Simulation summary

crystal & case & method & remark & intrinsic-atomic-orbital (IAO) charge of Ge (ground state) [e] \\
\hline
model structure 2 for the GeO₂-on-Ge(001) system & Ge atom (bonded to 3 Ge at 2.55 to 2.64 Å; 0.0 Å from the defect's centre; 0.3 Å into the amorphous GeO2 from the interface) at a Ge dangling bond (backed by three Ge) (charge -1; 0.3 Å into the amorphous GeO2 from the interface) in a stack & DFT-HSE06 & one small model of the interface & -0.08 \\
coherently strained Si₀.₇₅Ge₀.₂₅ on (001) silicon & Ge atom (bonded to 4 Si at 2.39 to 2.40 Å; 3.8 Å from the defect's centre; 6.2 Å into the Si0.75Ge0.25 from the other interface) at a Ge vacancy (charge 0; 7.6 Å into the Si0.75Ge0.25 from the interface) in a stack & DFT-HSE06 & one small model of the interface & -0.09 \\
Ge(001) with an overlayer of HfO₂ & Ge atom (bonded to 1 F at 1.72 Å, 1 O at 1.85 Å and 2 Ge at 2.46 to 2.50 Å; bonded to the added F; 0.6 Å into the Ge from the interface) at a Ge dangling bond (backed by two Ge and one O) with added F (charge 0; 0.2 Å into the amorphous HfO2 from the interface) in a stack & DFT-HSE06 & one small model of the interface & 0.94 \\